DFT results

PBEsol predicts that La2Zn3Al6 in P-62m has a N(E) within ~0.4 eV of E_F of 0.324 states/eV per atom, a Hill shear modulus of 61.97 GPa, a polycrystalline Young's modulus (Hill) of 147.2 GPa, a stiffness matrix element C11 of 170.7 GPa, a stiffness matrix element C12 of 38.99 GPa and a stiffness matrix element C13 of 34.18 GPa.